Calculated properties

r2SCAN run on Ba₃Ag₃Cd₂GaGe₆ (#22) finished: calculated density = 6.888 g/cm^3, mean nearest-neighbour distance = 2.810 Å, a = 6.538 Å, length of lattice vector b = 11.03 Å, length of lattice vector c = 19.60 Å, mean distance between the gallium site and the 4 closest atoms = 2.675 Å
HSE06 run on Ba₂PbMnO₆ (#164), two-up, one-down spin sequence (remark: doubtful) finished: energy relative to the solution from a ferromagnetic initial guess = -9.875 meV per Mn atom
HSE06 run on AlAgMo₂O₈ (#164), constrained to the ScAgMo₂O₈ lattice finished: computed band-gap energy = 4.87 eV
PBEsol run on NaSbV₄O₁₂ (#2) finished: a = 5.377 Å, length of lattice vector b = 7.158 Å, length of lattice vector c = 7.206 Å, calculated density = 3.519 g/cm^3, mean nearest-neighbour distance = 1.771 Å, shortest bond length from Sb to its first coordination sphere = 2.211 Å
RS-DDH run on IrBO₃ (#167) finished: computed smallest valence-to-conduction band gap at the same k-point = 3.230 eV, median of the energy distribution of optical transitions = 8.645 eV
PBEsol run on HfPtIn₅ (#123) finished: bulk modulus K = 91 GPa
PBEsol run on Na₃BrI₂ (#44) finished: volume = 40.7 Å³/atom
AM05 run on Ir2HgGa (Fm-3m) (remark: doubtful) finished: DOS within ~0.4 eV of E_F = 0.448 states/eV per atom